DFT results

With LAK on r²SCAN geometries, we obtain for an O atom (neighbours Ga at 1.90 Å (which has 3 O), Ga at 1.91 Å (4 O), Ga at 1.93 Å (4 O); 2.35 Å from the defect) at an O vacancy (charge +1; the missing O was bonded to 1 In, 1 Ga and 1 Zn; nearest metals Ga at 1.7 Å, Zn at 1.9 Å, In at 2.3 Å, Ga at 2.8 Å and Ga at 3.3 Å) in underdense amorphous InGaZnO<sub>4</sub> of density 5.53 g/cm³ (remark: a learned potential made the glass; this form is never the stable one in HSE06) a s-orbital spin population in the atom's PAW sphere of 0.006 electrons and a p spin population ρ<sub>p</sub> inside the atom's PAW sphere of 0.063 electrons.

Calculations on a free-standing (101) film of 4 cation layers cut from polar orthorhombic (Pca21) ZrO2 (polar axis c, 1×2 cell, with 1 × (O²⁻ added on the positive face and O²⁻ taken off on the negative face) per 74 Å² cell) with r²SCAN+rVV10 (remark: not checked against measurements; it may have no barrier to the lower form; only metastable) yield an avg. O bond length (O CN = 2, positive polar face) of 2.02 Å, an average q<sub>Bader</sub> of O bound to 2 cations (P+ face) of -1.25 e, an avg. O bond length (O CN = 3, positive polar face) of 2.17 Å and an average q<sub>Bader</sub> of O bound to 3 cations (P+ face) of -1.33 e.

With transition-state theory on r²SCAN+rVV10, we obtain for the reaction Si-O + H2O → Si-OH + H-O of one molecule with one Si-O bond in densified a-SiO<sub>2</sub> (scission of one 1.64 Å bond chosen for its low-energy product, with 4 O around the attacked silicon and 2 Si subtending 123° at the leaving oxygen) (remark: not checked against measurements; the glass is a bond-switching model; no tunnelling or back reaction) a log10(A/s⁻¹) at 25 °C (ZPE term included in A) of 15.0, an intrinsic rate constant at 400 °C with the molecule in place at the bond (log10 of the value in s⁻¹) of 7.1, a log10 of the reaction rate per bond in s⁻¹ at 400 °C, in equilibrium with the gas at 1 bar of -1.7, a log10(A/s⁻¹) at 400 °C (ZPE term included in A) of 14.0, an intrinsic rate constant at 900 °C with the molecule in place at the bond (log10 of the value in s⁻¹) of 9.7 and a log10 of the reaction rate per bond in s⁻¹ at 900 °C, in equilibrium with the gas at 1 bar of 1.1.

Calculations on a Zn atom (bonded to 5 O; 3.89 Å from the defect) at an O vacancy holding two H (charge +2; as one H on metal and a hydroxyl; the missing O was bonded to 2 In and 1 Ga; nearest metals Ga at 1.7 Å, In at 2.1 Å, Zn at 3.2 Å, In at 3.3 Å and Zn at 3.4 Å) in amorphous phase of In-Ga-Zn-O with 5:1:6 cation stoichiometry with HSE06 on r²SCAN geometries (remark: such values missed their lab check; a learned potential made the glass) yield a ⁶⁷Zn quadrupolar coupling constant C_Q of 15.5 MHz.

With ωB97M-V/SMD//B3LYP-D4, we obtain for the aqueous cleavage of the Y-O bond of Y(OH)2(H2O)-OSi(OH)3 (a cluster model of a silicate of Y) by water (neat H₂O, hydrolytic route, 3 added explicit H₂O) (remark: this method missed its lab check; includes the metal's uptake of water; the metal may hold too few waters; forms with a further bridge, which can be much lower, were left out) an electronic energy of the pre-reaction complex with respect to the separated reactants of -105.0 kJ mol⁻¹, a TS electronic energy relative to free reactants (Y-O bond breaking) of -65.3 kJ mol⁻¹ and an electronic energy of the exit-channel complex relative to the separated-reactant asymptote of -78.9 kJ mol⁻¹.

Calculations on a pair made of a substitutional tellurium dopant and a single vacancy in Si (in the most stable geometry along its diffusion pathway) with HSE06 (remark: the same calculation in r2SCAN missed its lab check) yield a minimum principal component of the elastic dipole tensor for q = 0 (positive = expansive) of -4.6 eV, a P<sub>2</sub> (q = 0), elastic dipole tensor eigenvalue with P<sub>1</sub> ≤ P<sub>2</sub> ≤ P<sub>3</sub> (positive for expansion) of -4.6 eV and a largest principal value of the elastic dipole tensor in charge state 0 (positive for lattice expansion) of 1.7 eV.

Calculations on iron substituting for aluminum in Al<sub>7</sub>InN<sub>8</sub> (space group Cm, monoclinic) (ordered compound, not a random alloy, Wyckoff site 2a, 4 × N at d<sub>avg</sub> = 1.91 Å) with HSE06 (remark: less sure for a partly filled d or f shell; the host's gap may be too narrow; this method missed its lab check) yield a (+/0) level relative to the valence band maximum of 0.31 eV, a (+/0) level's depth below the conduction band minimum of 4.24 eV, a (0/-) level relative to the valence band maximum of 2.97 eV and a (0/-) level's depth below the conduction band minimum of 1.58 eV.

With r2SCAN, we obtain for a pair made of sulfur substituting for oxygen and a hydrogen interstitial defect in monoclinic HfO<sub>2</sub> (O site (3 × Hf, 2.04–2.14 Å), q = +1) (remark: such values missed their lab check) an O 1s E<sub>B</sub>(defective) − E<sub>B</sub>(pristine) in the initial-state picture for an atom 0.9 Å from the defect centre of 1.58 eV, an O 1s E<sub>B</sub>(defective) − E<sub>B</sub>(pristine) in the initial-state picture for an atom 2.6 Å from the defect centre of 0.19 eV, an O 1s E<sub>B</sub>(defective) − E<sub>B</sub>(pristine) in the initial-state picture for an atom 2.8 Å from the defect centre of 0.44 eV, an initial-state O 1s core-level binding energy shift relative to the pristine crystal, averaged over 2 atoms at 3.2 Å from the defect center (lower value of 2 inequivalent site types at that distance) of 0.26 eV, an initial-state O 1s core-level shift (CLS, binding-energy scale) from pristine bulk for one atom in the shell 3.2 Å from the defect center, higher in value of the shell's 2 site classes of 0.33 eV and an O 1s E<sub>B</sub>(defective) − E<sub>B</sub>(pristine) in the initial-state picture for an atom 3.6 Å from the defect centre of 0.25 eV.